## Ca(SCN)2·4H2O (space group P3221)
DFT (r2SCAN) results
remark: signs depend on the cell's orientation
nonlinear optical coefficient d11: 0.28 pm/V

## CaAs2S4 (space group P1)
DFT (r2SCAN) results
remark: signs depend on the cell's orientation
nonlinear optical coefficient d14: -6.69 pm/V
nonlinear optical coefficient d32: -6.67 pm/V
nonlinear optical coefficient d12: -6.47 pm/V
nonlinear optical coefficient d16: 3.24 pm/V

## ordered Ga0.5Al0.5P (space group P-4m2)
DFT (r2SCAN) results
remark: signs depend on the cell's orientation
nonlinear optical coefficient d31: -28.3 pm/V

## ordered Mg0.5Cd0.5Se (space group Pmc21)
DFT (r2SCAN) results
remark: signs depend on the cell's orientation
nonlinear optical coefficient d33: -11.8 pm/V
nonlinear optical coefficient d32: 5.91 pm/V
nonlinear optical coefficient d31: 5.42 pm/V

## TiO(IO3)2 (space group Cmc21)
DFT (r2SCAN) results
remark: signs depend on the cell's orientation
nonlinear optical coefficient d33: -21.0 pm/V
nonlinear optical coefficient d31: -2.14 pm/V
nonlinear optical coefficient d32: -0.94 pm/V

## MgSnAsP (space group Cc)
DFT (r2SCAN) results
remark: signs depend on the cell's orientation
nonlinear optical coefficient d32: 76.1 pm/V
nonlinear optical coefficient d31: -74.5 pm/V
nonlinear optical coefficient d11: 12.3 pm/V
nonlinear optical coefficient d12: -5.42 pm/V
nonlinear optical coefficient d13: -4.71 pm/V
nonlinear optical coefficient d33: 1.54 pm/V

## MoN2 (molybdenum dinitride) (space group P-6m2)
DFT (r2SCAN) results
remark: signs depend on the cell's orientation
nonlinear optical coefficient d22: -37.9 pm/V

## Ca(PF6)2 (calcium hexafluorophosphate) (space group P-4m2)
DFT (r2SCAN) results
remark: signs depend on the cell's orientation
nonlinear optical coefficient d31: -0.32 pm/V

## MgZnS2 (space group P-4m2)
DFT (r2SCAN) results
remark: signs depend on the cell's orientation
nonlinear optical coefficient d31: -4.13 pm/V

## ordered AuInSe1.5S0.5 (space group C2)
DFT (r2SCAN) results
remark: signs depend on the cell's orientation
nonlinear optical coefficient d16: 44.9 pm/V
nonlinear optical coefficient d14: -28.9 pm/V
nonlinear optical coefficient d23: -25.4 pm/V
nonlinear optical coefficient d22: 16.9 pm/V

## Ca4BiAsO (space group I4mm)
DFT (r2SCAN) results
remark: signs depend on the cell's orientation
nonlinear optical coefficient d33: 7.33 pm/V
nonlinear optical coefficient d31: -3.93 pm/V

## ordered Ba0.5Sr0.5Ga2O4 (space group Imm2)
DFT (r2SCAN) results
remark: signs depend on the cell's orientation
nonlinear optical coefficient d33: -1.98 pm/V
nonlinear optical coefficient d32: 1.24 pm/V
nonlinear optical coefficient d31: 0.59 pm/V